Simulation summary

At the r²SCAN level, La6IrTe2 (P31m) shows an average DOS within approximately ±0.4 eV of the Fermi level of 0.989 states/eV per atom.

At the SOGGA11 level, Fe substituting for Rh in Zr5Rh2Pt (Fmmm) (1 in 8) shows an average DOS within approximately ±0.4 eV of the Fermi level of 1.067 states/eV per atom.

According to GGA-PBEsol, bromine at the selenium position (BrSe) (8-fold site) in Pd3Se2 (Cmcm) (1 in 12) has an average DOS within approximately ±0.4 eV of the Fermi level of 0.575 states/eV per atom.

At the r²SCAN+D3(BJ) level, nitrogen at the selenium position (N_Se) (next to 1 Pt and 2 Sn) in VSn2PtSe8 (P2/m) (1 in 16) shows an average DOS within approximately ±0.4 eV of the Fermi level of 0.352 states/eV per atom, a spin polarisation in the vicinity of the Fermi level of 45.53 %, a total spin moment per cell of 1.477 μ_B and a largest on-site spin moment of 1.637 μ_B.

According to r²SCAN+SOC, In3Al5N6P2 (P3m1) has an average DOS within approximately ±0.4 eV of the Fermi level of 0.053 states/eV per atom.

According to vdW-DF-cx, Mg8AuAl2 (Immm) has an average DOS within approximately ±0.4 eV of the Fermi level of 0.346 states/eV per atom.

According to HSE06, a neutral zinc vacancy (VZn) in Y4ZnGa3 (Pmm2) (32-atom cell) has an average DOS within approximately ±0.4 eV of the Fermi level of 0.684 states/eV per atom.

At the HSE06 level, Cd substituting for Ga (6-fold site) in Y3Cu2Ga9 (C2/m) (1 in 18) shows an average DOS within approximately ±0.4 eV of the Fermi level of 0.266 states/eV per atom.

According to HSE06, an ultrathin sheet of HfNbSn2S8 has an average DOS within approximately ±0.4 eV of the Fermi level of 0.230 states/eV per atom.

According to HSE06, the (110) surface of WCrB2 (I41md) (4.3 Å film) has an average DOS within approximately ±0.4 eV of the Fermi level of 0.343 states/eV per atom.

According to r²SCAN, neutral copper on the tantalum site (CuTa) in TaCu4Zn5 (P4/mmm) (40-atom cell) has an average DOS within approximately ±0.4 eV of the Fermi level of 0.294 states/eV per atom.

According to rMS-RPBEl, ZnAl3 (C2/m) has an average DOS within approximately ±0.4 eV of the Fermi level of 0.365 states/eV per atom.

According to rev-vdW-DF2, Zr2IrCo3 (R-3m) has an average DOS within approximately ±0.4 eV of the Fermi level of 1.243 states/eV per atom.

According to r²SCAN, a neutral Co vacancy (next to 1 Al, 4 Co and 7 Cu) in Co4Cu7Al (Cm) (36-atom cell) has an average DOS within approximately ±0.4 eV of the Fermi level of 0.561 states/eV per atom, a spin polarisation in the vicinity of the Fermi level of -45.52 %, a total spin moment per cell of 17.18 μ_B and a largest on-site spin moment of 1.767 μ_B.

At the mBEEF level, bismuth at the tin position (BiSn) in ScPt9Sn2 (P4/mmm) (1 in 4) shows an average DOS within approximately ±0.4 eV of the Fermi level of 0.413 states/eV per atom.

At the SCAN+rVV10 level, La2PdAgGe2 (P-6m2) shows an average DOS within approximately ±0.4 eV of the Fermi level of 0.591 states/eV per atom.